Computed values

m-HfO2, Ta replacing Hf complexed with Ba replacing Hf, net spin 1 μB at charge +2 and 0 μB at charge +1
functional: HISS + one-dimensional multiphonon theory with HSE06 coupling
remark: the host also self-traps holes; such values missed their lab check badly, and real capture can be far faster
hole capture cross-section σ_p at 300 K via direct multiphonon emission, defect charge q = +1 before capture: 1.1e-16 cm²

wurtzite AlN, interstitial O atom, net spin 0 μB at charge 0 and 1 μB at charge -1
functional: r2SCAN + one-dimensional multiphonon theory with HSE06 coupling
remark: one charge is never the lowest (negative U); the carrier changes its orbital on the way; one vibration describes it poorly; other routes probably dominate; such values missed their lab check badly, and real capture can be far faster
hole capture cross-section σ_p at 300 K via direct multiphonon emission, defect charge q = -1 before capture: 5.2e-17 cm²

rutile SnO2 (P42/mnm), Al replacing Sn, net spin 1 μB at charge 0 and 0 μB at charge -1
functional: DD-r2SCAN + one-dimensional multiphonon theory with HSE06 coupling
remark: the carrier changes its orbital on the way; other routes probably dominate; such values missed their lab check badly, and real capture can be far faster
direct NMP electron capture cross section, 300 K, charge state 0: 1.9e-22 cm²

4H-SiC, vacant C site complexed with N replacing C, on the hexagonal site of C and the quasi-cubic site of C, net spin 1 μB at charge 0 and 0 μB at charge -1
functional: r2SCAN + one-dimensional multiphonon theory with HSE06 coupling
remark: such values missed their lab check badly, and real capture can be far faster
direct NMP electron capture cross section, 300 K, charge state 0: 4.4e-17 cm²

anatase (TiO2), Bi replacing Ti, net spin 1 μB at charge 0 and 0 μB at charge -1
functional: HISS + one-dimensional multiphonon theory with HSE06 coupling
remark: one charge is never the lowest (negative U); other routes probably dominate; depends on where the coupling is taken; such values missed their lab check badly, and real capture can be far faster
direct NMP electron capture cross section, 300 K, charge state 0: 2.5e-19 cm²

zinc-blende GaAs (F-43m), interstitial Au, net spin 1 μB at charge 0 and 0 μB at charge -1, in a metastable form at charge -1
functional: HISS + one-dimensional multiphonon theory with HSE06 coupling
remark: one charge is never the lowest (negative U); such values missed their lab check badly, and real capture can be far faster
direct NMP electron capture cross section, 300 K, charge state 0: 1.7e-14 cm²

alpha-Al2O3, interstitial H atom complexed with Ga replacing Al, net spin 0 μB at charge +1 and 1 μB at charge 0, in a metastable form at charge +1
functional: DD-r2SCAN + one-dimensional multiphonon theory with HSE06 coupling
remark: one charge is never the lowest (negative U); one vibration describes it poorly; from an extrapolated curve; other routes probably dominate; such values missed their lab check badly, and real capture can be far faster
direct NMP electron capture cross section, 300 K, charge state +1: 1.6e-16 cm²

alpha-quartz SiO2 (P3221), F on O's site next to interstitial H, net spin 0 μB at charge +2 and 1 μB at charge +1, in a metastable form at charge +1
functional: r2SCAN + one-dimensional multiphonon theory with HSE06 coupling
remark: one charge is never the lowest (negative U); the pair isn't bound at some charges; the carrier changes its orbital on the way; one vibration describes it poorly; from an extrapolated curve; near or past the s-wave limit, so it only shows fast capture; such values missed their lab check badly, and real capture can be far faster
direct NMP electron capture cross section, 300 K, charge state +2: 1e-12 cm²

ZrHfO4 (Pc), C replacing O, on the O site with 2 Hf + 2 Zr neighbours at a mean 2.19 Å, net spin 1 μB at charge +3 and 0 μB at charge +2
functional: HISS + one-dimensional multiphonon theory with HSE06 coupling
remark: it has rearranged away from the named sites; other routes probably dominate; such values missed their lab check badly, and real capture can be far faster
direct NMP electron capture cross section, 300 K, charge state +3: 2.3e-20 cm²

zincite (ZnO), vacant Zn site complexed with a vacant O site, net spin 1 μB at charge +1 and 0 μB at charge 0
functional: HISS + one-dimensional multiphonon theory with HSE06 coupling
remark: other routes probably dominate; such values missed their lab check badly, and real capture can be far faster
direct NMP electron capture cross section, 300 K, charge state +1: 1.1e-20 cm²

ZnGaInO4 (P2/m), antisite Zn on the Ga sublattice complexed with W replacing In, with its cations ordered, on the In site with 6 O neighbours at a mean 2.19 Å, net spin 0 μB at charge +2 and 1 μB at charge +1
functional: HISS + one-dimensional multiphonon theory with HSE06 coupling
remark: near or past the s-wave limit, so it only shows fast capture; such values missed their lab check badly, and real capture can be far faster
direct NMP electron capture cross section, 300 K, charge state +2: 4.8e-13 cm²

BN (F-43m), B self-interstitial, net spin 1 μB at charge +2 and 0 μB at charge +1
functional: r2SCAN + one-dimensional multiphonon theory with HSE06 coupling
remark: one charge is never the lowest (negative U); one vibration describes it poorly; such values missed their lab check badly, and real capture can be far faster
hole capture cross-section σ_p at 300 K via direct multiphonon emission, defect charge q = +1 before capture: 1.2e-18 cm²

β-Si3N4 (P63/m), Si on N's site next to interstitial H, on the N site with 3 Si neighbours at a mean 1.74 Å, net spin 1 μB at charge +1 and 0 μB at charge 0
functional: HSE06 + one-dimensional multiphonon theory
remark: one charge is never the lowest (negative U); from an extrapolated curve; such values missed their lab check badly, and real capture can be far faster
hole capture cross-section σ_p at 300 K via direct multiphonon emission, defect charge q = 0 before capture: 9.5e-16 cm²
hole capture cross-section σ_p at 150 K via direct multiphonon emission, defect charge q = 0 before capture: 1.3e-15 cm²
hole capture cross-section σ_p at 450 K via direct multiphonon emission, defect charge q = 0 before capture: 7.8e-16 cm²
direct multiphonon hole capture coefficient at 300 K for the defect in charge state 0: 1.1e-08 cm³/s
thermal activation energy of σ_p near 300 K, hole capture by the defect in charge state 0: -0.01 eV

beta-Ga2O3 (C2/m), Br on O's site, on the O site with 3 Ga neighbours at a mean 1.91 Å, net spin 0 μB at charge +3 and 1 μB at charge +2
functional: DD-r2SCAN + one-dimensional multiphonon theory with HSE06 coupling
remark: one charge is never the lowest (negative U); one vibration describes it poorly; from an extrapolated curve; other routes probably dominate; such values missed their lab check badly, and real capture can be far faster
direct NMP electron capture cross section, 300 K, charge state +3: 5.4e-17 cm²

diamond cubic Si, substitutional O, net spin 1 μB at charge +1 and 0 μB at charge 0
functional: HSE06 + one-dimensional multiphonon theory
remark: it has rearranged away from the named sites; a lower electronic state was found; one vibration describes it poorly; such values missed their lab check badly, and real capture can be far faster
hole capture cross-section σ_p at 300 K via direct multiphonon emission, defect charge q = 0 before capture: 8.5e-17 cm²
hole capture cross-section σ_p at 150 K via direct multiphonon emission, defect charge q = 0 before capture: 2.6e-18 cm²
hole capture cross-section σ_p at 450 K via direct multiphonon emission, defect charge q = 0 before capture: 2.3e-16 cm²
direct multiphonon hole capture coefficient at 300 K for the defect in charge state 0: 1.3e-09 cm³/s
thermal activation energy of σ_p near 300 K, hole capture by the defect in charge state 0: 0.08 eV

MgO (Fm-3m), Pt replacing Mg, net spin 0 μB at charge +2 and 1 μB at charge +1
functional: r2SCAN + one-dimensional multiphonon theory with HSE06 coupling
remark: the carrier changes its orbital on the way; from an extrapolated curve; other routes probably dominate; such values missed their lab check badly, and real capture can be far faster
direct NMP electron capture cross section, 300 K, charge state +2: 4.5e-18 cm²

antiferrodistortive TiSrO3, Hg replacing Ti, net spin 0 μB at charge 0 and 1 μB at charge -1, in a metastable form at charge 0
functional: HSE06 + one-dimensional multiphonon theory
remark: one charge is never the lowest (negative U); depends on the cell's size; may include a distortion of the host itself; other routes probably dominate; such values missed their lab check badly, and real capture can be far faster
hole capture cross-section σ_p at 300 K via direct multiphonon emission, defect charge q = -1 before capture: 6.9e-15 cm²
hole capture cross-section σ_p at 150 K via direct multiphonon emission, defect charge q = -1 before capture: 1.2e-14 cm²
hole capture cross-section σ_p at 450 K via direct multiphonon emission, defect charge q = -1 before capture: 4.8e-15 cm²
direct multiphonon hole capture coefficient at 300 K for the defect in charge state -1: 4.5e-08 cm³/s
thermal activation energy of σ_p near 300 K, hole capture by the defect in charge state -1: -0.02 eV

Si2N2O (Cmc21), Ti on Si's site, net spin 0 μB at charge 0 and 1 μB at charge -1
functional: DD-r2SCAN + one-dimensional multiphonon theory with HSE06 coupling
remark: such values missed their lab check badly, and real capture can be far faster
direct NMP electron capture cross section, 300 K, charge state 0: 1.7e-24 cm²

cubic Y2O3 (Ia-3), Sb on Y's site, on the Y site with 6 O neighbours at a mean 2.28 Å, net spin 1 μB at charge -3 and 0 μB at charge -4
functional: HISS + one-dimensional multiphonon theory with HSE06 coupling
remark: it has rearranged away from the named sites; one charge is never the lowest (negative U); the same atoms are lower as another defect; the repulsion is overstated; such values missed their lab check badly, and real capture can be far faster
direct NMP electron capture cross section, 300 K, charge state -3: 1.8e-20 cm²

cubic In2O3, Na replacing In, on the In site with 6 O neighbours at a mean 2.19 Å, net spin 1 μB at charge +1 and 0 μB at charge 0
functional: DD-r2SCAN + one-dimensional multiphonon theory with HSE06 coupling
remark: the same atoms are lower as another defect; the carrier changes its orbital on the way; the host also self-traps holes; from an extrapolated curve; near or past the s-wave limit, so it only shows fast capture; such values missed their lab check badly, and real capture can be far faster
hole capture cross-section σ_p at 300 K via direct multiphonon emission, defect charge q = 0 before capture: 1.3e-14 cm²

wurtzite BeO (P63mc), interstitial H atom, net spin 0 μB at charge +1 and 1 μB at charge 0, in a metastable form at charge +1
functional: HSE06 + one-dimensional multiphonon theory
remark: one charge is never the lowest (negative U); one vibration describes it poorly; from an extrapolated curve; near or past the s-wave limit, so it only shows fast capture; such values missed their lab check badly, and real capture can be far faster
direct NMP electron capture cross section, 300 K, charge state +1: 3.6e-13 cm²
direct NMP electron capture cross section, 150 K, charge state +1: 7.2e-13 cm²
direct NMP electron capture cross section, 450 K, charge state +1: 2.4e-13 cm²
nonradiative electron capture coefficient at 300 K, direct multiphonon emission, for a center initially in charge state +1: 5.6e-06 cm³/s
local Arrhenius activation energy of the electron-capture cross-section σ_n at about 300 K, trap charge +1 before capture: -0.03 eV

zinc-blende ZnS (F-43m), vacancy of S, net spin 0 μB at charge 0 and 1 μB at charge -1
functional: HISS + one-dimensional multiphonon theory with HSE06 coupling
remark: other routes probably dominate; such values missed their lab check badly, and real capture can be far faster
direct NMP electron capture cross section, 300 K, charge state 0: 1.3e-18 cm²

A-La2O3, Fe replacing La, net spin 6 μB at charge +1 and 5 μB at charge 0
functional: HISS + one-dimensional multiphonon theory with HSE06 coupling
remark: the host also self-traps holes; from an extrapolated curve; such values missed their lab check badly, and real capture can be far faster
hole capture cross-section σ_p at 300 K via direct multiphonon emission, defect charge q = 0 before capture: 6.5e-15 cm²

wurtzite GaN (P63mc), Sc replacing Ga complexed with Be replacing Ga, net spin 1 μB at charge 0 and 0 μB at charge -1
functional: HISS + one-dimensional multiphonon theory with HSE06 coupling
remark: from an extrapolated curve; near or past the s-wave limit, so it only shows fast capture; such values missed their lab check badly, and real capture can be far faster
hole capture cross-section σ_p at 300 K via direct multiphonon emission, defect charge q = -1 before capture: 3.2e-13 cm²